Simulation summary

- the N-terminated rock-salt TiN(111) / bcc Mo(110) junction, listed from the bottom up, matched at 9:10 surface cells, strained by up to 0.7%, close-packed rows parallel: r²SCAN (remark: an idealized interface) net Bader charge on the lower TiN per unit interface area -9.8 e/nm², net charge per unit area of the top Mo from Bader analysis 9.8 e/nm²
- B1-TiN(111)/fcc-Rh(111) interface with Ti-terminated TiN, lower crystal first, 7:9 ratio of surface cells, max. strain 0.9%, 19° between close-packed directions of adjacent crystals: r²SCAN (remark: an idealized interface) net Bader charge on the lower TiN per unit interface area 7.9 e/nm², net charge per unit area of the top Rh from Bader analysis -7.9 e/nm²